Simulation summary

Formula, Case, Theory, Remark, Defect level (+1/0) above the valence band edge of monolayer MoS2 [eV]
an O dangling bond (backed by two Hf) near the interface of amorphous HfO2 on monolayer MoS2, 1.2 Å into the amorphous HfO2 from interface 2, TASK, one site in one model; a metastable level in HSE06; the defect moves or rebonds away from this site; the same calculation in HSE06 missed its lab check, 0.49
substitutional Mo on the Si site near the interface of amorphous SiO2 on monolayer MoS2, "layer: amorphous SiO2, distance from interface 2: 4.2 Å, bonded atoms: 4 O", HISS, one site in one model; the same calculation in HSE06 missed its lab check, 0.33
O interstitial near the amorphous Al2O3/monolayer MoS2 interface, "inside the amorphous Al2O3 film, 5.5 Å off interface 1, +1 state bonded to 2 aluminum and 1 oxygen, -2 state bonded to 3 aluminum", HISS, one site in one model; the same calculation in HSE06 missed its lab check, 0.19